DFT results

crystal, method, remark, result
a-Ta0.69Hf0.2Si0.11O2.345, r2SCAN with HSE06's shift, a learned potential made the glass, calculated optical band gap (Tauc) 4.75 eV; refractive index (633 nm) 2.050
"amorphous zirconium hafnium oxynitride (Hf/(Zr+Hf) = 0.09, N/(N+O) = 0.29)", r2SCAN with HSE06's shift, a learned potential made the glass, calculated optical band gap (Tauc) 3.42 eV; refractive index (633 nm) 2.415
amorphous Hf58Y30Al12 oxide, r2SCAN+rVV10, a learned potential made the glass, density ρ 7.453 g/cm3; elastic modulus (E) 133 GPa; cation coordination number (mean) 6.10; bond length (mean) 2.139 Å; formation energy E_f -3.72 eV/atom
a-In0.74W0.18Zn0.08O1.73, r2SCAN+rVV10, a learned potential made the glass, density ρ 6.859 g/cm3; elastic modulus (E) 92.2 GPa; cation coordination number (mean) 5.51; bond length (mean) 2.093 Å; formation energy E_f -1.89 eV/atom
a-Si0.5La0.31Mg0.19O1.655, r²SCAN, a learned potential made the glass, static dielectric constant ε_0 11.7
a-Ta0.42Hf0.39Al0.19O2.115, r2SCAN+rVV10, a learned potential made the glass, density ρ 7.744 g/cm3; elastic modulus (E) 117 GPa; cation coordination number (mean) 5.74; bond length (mean) 2.005 Å; formation energy E_f -3.32 eV/atom
a-Ge0.33Sb0.3Se0.37, r²SCAN, a learned potential made the glass, static dielectric constant ε_0 27.4
amorphous Si18Se53.3Te28.7, r2SCAN+D3, a learned potential made the glass, energy of formation -0.163 eV/atom
a-Ge0.15Te0.55S0.3, r2SCAN+rVV10, a learned potential made the glass, density ρ 4.623 g/cm3; elastic modulus (E) 18.1 GPa; mean coordination number 2.40; bond length (mean) 2.529 Å; formation energy E_f -0.0498 eV/atom
a-Ge0.16Si0.09As0.09Te0.66, r2SCAN with HSE06's shift, a learned potential made the glass, refractive index (1550 nm) 3.958
a-La0.44Zr0.35Al0.21O1.675, r²SCAN, a learned potential made the glass, static dielectric constant ε_0 21.7
a-Al0.4Si0.4Ca0.2O1.6, r²SCAN, a learned potential made the glass, static dielectric constant ε_0 6.39
a-Si0.67B0.16Mg0.12Ge0.05O1.8, r2SCAN+rVV10, a learned potential made the glass, density ρ 2.383 g/cm3; elastic modulus (E) 61.4 GPa; cation coordination number (mean) 3.92; bond length (mean) 1.654 Å; formation energy E_f -2.82 eV/atom
amorphous Ge32Se52Te16, r2SCAN+rVV10, a learned potential made the glass, density ρ 4.459 g/cm3; elastic modulus (E) 16.0 GPa; mean coordination number 2.64; bond length (mean) 2.444 Å; formation energy E_f -0.138 eV/atom
a-In0.06Sb0.2Te0.74, r2SCAN+rVV10, a learned potential made the glass, density ρ 5.857 g/cm3; elastic modulus (E) 22.4 GPa; mean coordination number 2.67; bond length (mean) 2.890 Å; formation energy E_f -0.00942 eV/atom
"amorphous Nb2O5–Ta2O5–TiO2 (32.5 mol% Nb2O5, 30.1 mol% Ta2O5, 37.4 mol% TiO2)", r2SCAN+rVV10, a learned potential made the glass, density ρ 5.434 g/cm3; elastic modulus (E) 80.5 GPa; cation coordination number (mean) 5.61; bond length (mean) 1.951 Å; formation energy E_f -2.99 eV/atom
a-Ga0.78Sn0.22O1.61, r2SCAN+rVV10, a learned potential made the glass, density ρ 5.609 g/cm3; elastic modulus (E) 123 GPa; cation coordination number (mean) 4.87; bond length (mean) 1.940 Å; formation energy E_f -1.93 eV/atom
a-Al0.73Ta0.22Sc0.05O1.72, r2SCAN+rVV10, a learned potential made the glass, density ρ 4.706 g/cm3; elastic modulus (E) 137 GPa; cation coordination number (mean) 4.94; bond length (mean) 1.873 Å; formation energy E_f -3.19 eV/atom
a-Ge0.2Te0.34S0.46, r2SCAN with HSE06's shift, "a learned potential made the glass; this method failed a lab check: Tauc gap, between like materials", calculated optical band gap (Tauc) 1.01 eV
a-Si0.62Al0.22Ca0.16O1.73, r2SCAN with HSE06's shift, a learned potential made the glass, calculated optical band gap (Tauc) 6.88 eV; refractive index (633 nm) 1.557
a-Ge0.29Si0.19Se0.52, r²SCAN, a learned potential made the glass, static dielectric constant ε_0 11.9
amorphous In49Sn37Si14 oxide, r2SCAN with HSE06's shift, a learned potential made the glass, calculated optical band gap (Tauc) 2.42 eV; refractive index (633 nm) 2.008
a-Si0.6B0.22Al0.18O1.8, r²SCAN, a learned potential made the glass, static dielectric constant ε_0 4.03
a-Ti0.25Ge0.13Al0.05Te0.57O1.975, r2SCAN with HSE06's shift, a learned potential made the glass, calculated optical band gap (Tauc) 3.70 eV; refractive index (633 nm) 2.133